Calculated properties

Calculations on Ru migration by the vacancy mechanism in Mo (space group Im-3m) (on Mo's site, paired with a vacancy of Mo) with PBEsol on r2SCAN geometries (remark: the same calculation in r2SCAN missed its lab check on differences between solutes) yield an intrinsic diffusion activation energy (equilibrium vacancies) of 3.73 eV and an Ea for diffusion at constant cv of 0.74 eV.

With ωB97M(2) with measured sublimation enthalpies and rev-vdW-DF2's formation energy of the solid, we obtain for the conversion of Ni(PF3)4(g) + SiH2Cl2(g) into NiSi(s) + 4 PF3(g) + 2 HCl(g) (remark: the same calculation in ωB97M-V missed its lab check) a 298 K reaction enthalpy of 4.10 eV.